First-principles data

As on O's site in monoclinic HfO2 (space group P21/c) (on the O site with 3 Hf neighbours at a mean 2.08 Å, net spin 1 μB at charge +2 and 0 μB at charge +1, in a metastable form at charge +1) was studied in DD-r²SCAN (remark: it has rearranged away from the named sites; one charge is never the lowest (negative U); such values missed their lab check), where its photon energy of vertical emission on electron capture at charge +2, if radiative equals 2.43 eV and its optical ionization energy (vertical) for electron detrapping from charge +1 equals 4.33 eV.